crystal; case; theory; remark; infrared intensity I⊥ (per cell, field perpendicular to the surface plane) [km/mol]
amorphous SiO₂ surface carrying 4.1 × 10¹⁴ OH/cm²; band of the umbrella of CH3 bonded to N (one mode per cell) at the reacting site after the step O-H* + (O)2Hf(NEtMe)2* → (O)3Hf(NEtMe)* + HNEtMe (earlier: Hf(NEtMe)4 binds at O-H and loses NEtMe as HNEtMe, then the grafted group loses NEtMe as HNEtMe to another O-H), supercell cross-section 1.5 nm²; GGA-PBEsol; "not checked against measurements; one small patch, and a learned potential made the glass; the product may have lower forms"; 1.8
Si(100)-(2×1), with one OH and one H on each dimer, and every OH on the same side of the row; "band of the symmetric Hf-O stretch of O bonded to Hf and Si (mixed with the Si-O stretch of O bonded to Hf and Si; one mode per cell) at the reacting site after the step O-H* + O-HfCl3* → (O)2HfCl2* + HCl (earlier: HfCl4 binds at O-H and loses Cl as HCl), 1.2 nm² cell"; rev-vdW-DF2; "not checked against measurements; the product may have lower forms"; 0.0
β-Si₃N₄(0001) with NH₂ and NH coverages of 6.0 and 6.0 nm⁻²; "band of the rock of NH2 bonded to Si (the highest in wavenumber of 3 such; one mode per cell) at the reacting site before the step N-H* + N-Hf(NH2)3* → (N)2Hf(NH2)2* + NH3 (earlier: HfCl4 binds at N-H and loses Cl as HCl, then NH3 replaces the grafted group's Cl with NH2, releasing HCl (three times)), supercell cross-section 1.5 nm²"; r2SCAN+rVV10; not checked against measurements; 5.9
amorphous InGaZnO₄ surface carrying 6.9 × 10¹⁴ OH/cm²; "band of the bend of OH bonded to two Zn (the higher in wavenumber of 2 such; one mode per cell) at the reacting site before the step O-H* + O-WF5* → (O)2WF4* + HF (earlier: WF6 binds at O-H and loses F as HF), supercell cross-section 1.2 nm²"; GGA-PBEsol; "not checked against measurements; one small patch, and a learned potential made the glass"; 10